trigonal Ni2CoSi6 (#164), Si-site As (next to 3 Co, 1 Ni and 6 Si), site fraction 1/24 by DFT (PBE) → DOS near E_F (about ±0.4 eV) 0.228 states/eV per atom
Mg2CdZn2O5 (Cm), neutral Mg vacancy (site 2 of 2), 30-atom cell, from the pure elements by MACE-MPA-0 (machine-learned potential) → formation energy 7.02 eV
orthorhombic Ge7Si (#38), neutral H interstitial, supercell size: 32 atoms by MS2 (remark: doubtful) → total spin magnetic moment of the cell 0.281 Bohr magnetons, maximum local spin moment 0.024 Bohr magnetons
tetragonal Al4ZnCu (#97) by PET-MAD-S 1.6 (machine-learned potential) → K_0 103 GPa
tetragonal Fe2KAs2 (#139), (101) surface plane, 3.6 Å slab by DFT (PBE) → spin polarization around the Fermi energy -74.09 %, maximum local spin moment 2.157 Bohr magnetons
orthorhombic TiHfN (#65), (010) surface plane, 15.1 Å slab by DFT (PBEsol) → vacuum work function 3.14 eV
monoclinic NbAsP (#12), neutral antisite As on the Nb sublattice, relative to the pure elements, supercell of 36 atoms by DFT (PBE) (remark: doubtful: it includes the strain energy of another functional's geometry) → formation energy 4.14 eV
antifluorite Li2Se (Fm-3m), (111) surface, 13.7 Å film by DFT (PBEsol) → average nearest-neighbour interatomic distance 2.552 Å, geometric slab thickness excluding atomic radii 11.69 Å, smallest interatomic separation 2.518 Å
monoclinic SnGeSi (#8), (010) surface plane, H-passivated thin film, t = 8.4 Å by hybrid DFT (HSE06) → calculated E_g (direct) 1.847 eV
Cs2Tl2Cl3F3 (R3m), neutral Tl vacancy (site 2 of 2), 30-atom cell by HSEsol (remark: doubtful) → total spin magnetic moment of the cell 1 Bohr magnetons
monoclinic GeSiN2O (#4), (100) surface plane, 4.8 Å slab by PBE0@PBE → EA 3.37 eV
MnBiSbTe4 (R3m) by DFT (LDA) (remark: doubtful: the gap is so narrow that the bands may be crossed or inverted) → calculated bandgap energy 0.14 eV
In4AlP3Sb2 (R3m), (010) surface, 6.4 Å film by DFT (PBE) (remark: doubtful: it includes the strain energy of another functional's geometry) → surface energy σ 0.51 J m-2
trigonal WSeTe (#164), freestanding sheet, 1-layer by PBE+D3(BJ) (remark: doubtful) → ionization potential (IP) 4.57 eV
tetragonal Li2ClF (#123), (110) surface plane, 9.5 Å slab by DFT (PBE) (remark: doubtful: the cells may differ in a second way, such as a distortion that only some of them made, so their differences needn't come from the stated change) → EA 1.35 eV
B20 CoGe, (001) surface plane, 13.9 Å slab by DFT (LDA) (remark: doubtful: it includes the strain energy of another functional's geometry) → surface energy σ 1.77 J m-2
Fe2CoPd (P4/mmm) by EAM (force field) → volume per atom 12.4 Å³ per atom
monoclinic Ni3Co5Nb3 (#8) by DFT (PBE) → Co–neighbour distance averaged over the 12 closest atoms 2.600 Å, Ni–neighbour distance averaged over the 12 closest atoms 2.605 Å
orthorhombic PdPtGe2 (#31), (100) surface plane, 3.6 Å slab by DFT (PBEsol) → DOS near E_F (about ±0.4 eV) 0.411 states/eV per atom
Li2AgSn (F-43m), Mg substituting for Ag, 1 in 8 by SevenNet-l3i5 (machine-learned potential) → substitutional energy 0.05 eV
orthorhombic CaCl2 (#58), (010) surface plane, 12.8 Å slab by DFT (PBEsol) → EA 2.56 eV
monoclinic CuNiCo4 (#8) by MACE-MPA-0 (machine-learned potential) → S-wave velocity of the polycrystalline material 3.097 km s⁻¹, θ_D from elastic constants 461.4 K
Au3AsS3 (R3c) by PET-MAD-S 1.6 (machine-learned potential) → Voigt–Reuss–Hill shear modulus 9.82 GPa, E_Hill 26.46 GPa, C11 40.20 GPa, C12 18.24 GPa, C13 26.32 GPa, C33 38.64 GPa
monoclinic AlGa3O6 (#8) by DFT (PBE) → lattice parameter a 12.31 Å, cell length b 3.040 Å, lattice parameter c 5.838 Å, conventional unit-cell parameter β 104.0 deg